Simulation summary

We ran HSE06 on BeGePAs (I2₁2₁2₁) and found that its computed Eg is 1.4 eV.
When SnSi₅ (I4̄m2) is calculated with r2SCAN, the mean atomic volume is 22 Å³/atom.
We ran rSCAN on FeMn (Pm-3m) and found that its electronic density of states near the Fermi level (within about 0.2 eV) is 0.989 states/eV per atom, its Fermi-surface average of vF is 3.530 10⁵ m/s, its spin polarisation in the vicinity of the Fermi level is -79.50 % and its largest on-site spin moment is 3.361 Bohr magnetons.
We ran HSE06 on ordered Ti₀.₅Zr₀.₅VN₂ (P3m1) and found that its E_f is -1.3 eV per atom.
When ZrAlSe (P4/nmm) is calculated with r2SCAN (remark: without LO-TO splitting), the maximum zone-center phonon frequency (no LO-TO splitting) is 382 cm^-1.
When CsRb2KH4 (Cmmm) is calculated with r²SCAN+D3(BJ), the E_f is -0.3 eV per atom.
When W₂IrAg (Pmmm) is calculated with MACE-MPA-0 (machine-learned potential), the bulk elastic modulus is 293 GPa.
We ran PBEsol on Cs₂Rb₂AuI₃ (Cmmm) and found that its E_f is -1.3 eV per atom.
When Ge5SSe2Te2 (R3m) is calculated with HSE06, the E_f is -0.1 eV per atom.
We ran r2SCAN on BaMgAg₂In₂ (P3̄m1) and found that its mean atomic volume is 27 Å³/atom.
When Fe2CoNi (F222) is calculated with r2SCAN, the magnetization M is 2.0 μB/atom.
We ran r²SCAN+rVV10 on Ca2NiPtGa (Imm2) (at 4.5 GPa) and found that its electronic density of states near the Fermi level (within about 0.2 eV) is 0.467 states/eV per atom.
When TaVS₅ (P1̄) is calculated with PET-MAD-S 1.6 (machine-learned potential), the Voigt–Reuss–Hill shear modulus is 50.05 GPa, the Hill-averaged Young's modulus is 117.6 GPa, the ν_VRH is 0.175, the polycrystalline longitudinal sound velocity is 5.100 km s⁻¹, the transverse wave speed cT in a polycrystalline solid is 3.201 km s⁻¹ and the Debye temperature from elastic wave velocities is 392.9 K.
We ran LDA on C54 TiSi₂ (ε_biax = +2% in the (010) plane, all other strains zero) and found that its electronic density of states near the Fermi level (within about 0.2 eV) is 0.381 states/eV per atom, its E(ε) − E(0) is 15.23 meV/atom and its average in-plane normal stress (+ tensile, − compressive) is 8.664 GPa.
We ran r2SCAN on Al₃SeS (P2/m) (remark: without LO-TO splitting) and found that its maximum zone-center phonon frequency (no LO-TO splitting) is 399 cm^-1.
When CaB₂HfO₆ (R3̄c) is calculated with DD-PBE0, the computed smallest direct gap is 8.472 eV.